DFT results

cobalt (Co), (001)-cut slab, roughly 12 angstroms thick | RPBE | net spin moment 1.70 Bohr magnetons per atom
antifluorite sodium telluride, (1 1 0) surface plane, 10.4-Å-thick slab | GGA-PBE | EA 2.59 eV
Ag2La [Fd-3m, cubic] | DFT-LDA | computed energy gap 0.00 eV
CN3Nb2Ti2 [Cmmm, orthorhombic], neutral N vacancy defect (VN) (next to 2 Nb and 4 Ti), 32-atom cell, μ_i = μ_i(pure element) | SevenNet-0 (machine-learned potential) | formation energy 1.96 eV